First-principles data

According to r2SCAN+U, Mo1 O10 Ti1 V2 (space group P2<sub>1</sub>) has a swelling on filling with Li of -3.9 %, a mean voltage on filling with Li of 3.09 V, an energy above rivals once filled with Li of 36 meV per atom, a Li atoms taken up per formula unit of 1 and a mean binding energy of Li in the voids of 3.09 eV.